Calculated properties

Within transition-state theory with Eckart tunneling on PW6B95-D3(BJ)//ωB97X-D3(BJ), Ti(CH3)Cl3 + SiH(CH3)3 → TiHCl3 + Si(CH3)4 (gas-phase ligand exchange) (remark: not checked against measurements) is found to have a log10 k at 100 °C (high-pressure limit, k in cm³ molecule⁻¹ s⁻¹) of -31.3, a log10 k at 200 °C (high-pressure limit, k in cm³ molecule⁻¹ s⁻¹) of -28.1, a log10 k at 300 °C (high-pressure limit, k in cm³ molecule⁻¹ s⁻¹) of -25.9 and a log10 k at 400 °C (high-pressure limit, k in cm³ molecule⁻¹ s⁻¹) of -24.4.
the protonolysis of Si(CH3)2(N(CH3)2)(OH) by H2O in the gas phase, yielding Si(CH3)(N(CH3)2)(OH)2 and CH4 was studied in transition-state theory with Eckart tunneling on CCSD(T)//ωB97X-D3(BJ) (remark: the same calculation in ωB97M-V missed its lab check on rates), where its log10 k at 100 °C (high-pressure limit, k in cm³ molecule⁻¹ s⁻¹) equals -40.2, its log10 k at 200 °C (high-pressure limit, k in cm³ molecule⁻¹ s⁻¹) equals -35.0, its log10 k at 300 °C (high-pressure limit, k in cm³ molecule⁻¹ s⁻¹) equals -31.4 and its log10 k at 400 °C (high-pressure limit, k in cm³ molecule⁻¹ s⁻¹) equals -28.9.
Within transition-state theory with Eckart tunneling on PW6B95-D3(BJ)//ωB97X-D3(BJ), the gas-phase ligand exchange Ti(N(CH3)2)3Cp + Al(CH3)3 → Ti(N(CH3)2)2(CH3)Cp + Al(N(CH3)2)(CH3)2 (remark: not checked against measurements; overstated, as the saddle lies below the reactants) is found to have a log10 k at 100 °C (high-pressure limit, k in cm³ molecule⁻¹ s⁻¹) of -16.8, a log10 k at 200 °C (high-pressure limit, k in cm³ molecule⁻¹ s⁻¹) of -16.9, a log10 k at 300 °C (high-pressure limit, k in cm³ molecule⁻¹ s⁻¹) of -17.0 and a log10 k at 400 °C (high-pressure limit, k in cm³ molecule⁻¹ s⁻¹) of -17.0.
Within transition-state theory with Eckart tunneling on CCSD(T)//ωB97X-D3(BJ), the protonolysis reaction TaCl5(g) + PH3(g) → Ta(PH2)Cl4(g) + HCl(g) (remark: the same calculation in ωB97M-V missed its lab check on rates; its basis overbinds saddles with such heavy atoms, so the barrier is probably too low) is found to have a log10 k at 100 °C (high-pressure limit, k in cm³ molecule⁻¹ s⁻¹) of -26.7, a log10 k at 200 °C (high-pressure limit, k in cm³ molecule⁻¹ s⁻¹) of -23.8, a log10 k at 300 °C (high-pressure limit, k in cm³ molecule⁻¹ s⁻¹) of -21.9 and a log10 k at 400 °C (high-pressure limit, k in cm³ molecule⁻¹ s⁻¹) of -20.6.